DFT results

* Al6GaBN8 [F-43m]: DFT (r2SCAN) formation enthalpy -1.35 eV atom⁻¹
* MoNbN [P4/nmm]: r2SCAN+rVV10 average volume per atom 12.3 Å^3/atom
* SnIn2TeO8 [Cmmm], at a pressure of 4 GPa: SCAN+rVV10 theoretical Eg (direct) 1.421 eV
* Al2GaHf [I4/mmm]: r2SCAN-L near-Fermi-level density of states (DOS, window half-width ≈ 0.2 eV) 0.284 states/eV per atom, mean carrier speed at the Fermi energy 7.367 10⁵ m/s
* Zr2Sn [I4/mcm]: DFT-PBEsol bulk elastic modulus 112 GPa
* NiRhMo2 [P4/mmm]: r2SCAN+rVV10 ρ0λ within the basal plane 8.249 10⁻¹⁶ Ω m², ρλ product along [001] 10.02 10⁻¹⁶ Ω m²
* Cd3Zn3SeTe5 [P3m1]: DFT-PBEsol bulk elastic modulus 46 GPa
* chalcopyrite AlAgS2, at a pressure of 1 GPa: OFR2 theoretical energy gap 2.11 eV [experiment: AlAgS2 (chalcopyrite, I-42d) at ambient pressure: band gap 3.13 eV]